## magnesium iridium boride (MgIrB) in P6$_2$22
DFT (r2SCAN) results
total magnetic moment per atom: 0.00 μB per atom

## HgIBr in Cc
r²SCAN+rVV10 results
E$_{form}$: -0.41 eV/atom